Computed values

Formula  System  Theory  Remark  Result
hydroxylated m-ZrO2(-111) slab carrying 4.5 bridging OH per nm²  reaction [C2H5O]* + MoCl5 → Cl* + [C2H5O]MoCl4 at a full inhibitor layer of ethanol (bound by EtOH + OH* → C2H5O* + H2O; 4.5 per nm²), less one molecule per cell,, at a gas pressure of 10 Pa, in a 1.33 nm² simulation cell  transition-state theory on optB88-vdW//r2SCAN+rVV10  not checked against measurements; in the adsorbed product the ligand only bridges to the surface; with estimated vibrations  Arrhenius activation energy for desorption of the gaseous product at 400 °C 1.25 eV; 400 °C desorption rate constant of the gaseous product, as log10(k/s⁻¹) 9.9
clean Ru(0001) surface  reaction [C8H17S]* + HfCl4 → Cl* + [C8H17S]HfCl3 at a full inhibitor layer of 1-octanethiol (bound by OctSH → C8H17S* + ½ H2; 5.7 per nm²), less one molecule per cell,, at a gas pressure of 10 Pa, in a 1.57 nm² simulation cell  transition-state theory on rev-vdW-DF2//r2SCAN+rVV10  not checked against measurements; from a constrained structure, not a true saddle; the products lie above the transition state; the reference layer relaxed to a lower form; the top may be a constrained point on the way into the layer; with estimated vibrations  lg(r_net / s⁻¹) per site, competing pathways excluded, T = 150 °C -18.7; lg(r_net / s⁻¹) per site, competing pathways excluded, T = 250 °C -13.8; lg(r_net / s⁻¹) per site, competing pathways excluded, T = 350 °C -10.5
(0001) surface of wurtzite CoO bearing 5.7 bridging OH groups per square nanometre, representing cobalt native oxide  reaction HfCl4 → HfCl3* + Cl* at a full inhibitor layer of butylphosphonic acid (bound by BuPO3H2 → PC4H10O3* + H*; 2.8 per nm²), less one molecule per cell,, at a gas pressure of 10 Pa, in a 1.40 nm² simulation cell  transition-state theory on optB88-vdW//r2SCAN+rVV10  not checked against measurements; from a constrained structure, not a true saddle; no saddle was found; this method nearly closes the oxide's gap; with estimated vibrations  log10(forward TOF / s⁻¹) at 250 °C, without the back reaction 4.1
amorphous HfO2 with 6.7 OH per nm²  reaction O-H* + ZnEt2 → O-ZnEt* + C2H6 (ZnEt2 = diethylzinc) at a full inhibitor layer of aniline (bound by aniline + OH* → C6H6N* + H2O; 4.2 per nm²), less one molecule per cell,, 1.19 nm² cell  r2SCAN+rVV10  one patch of a glass that a learned potential made  QTAIM charge of the reacting H atom at the transition state 0.46 e; QTAIM charge of the reacting Zn atom at the transition state 0.94 e; QTAIM charge of the reacting C atom at the transition state -0.40 e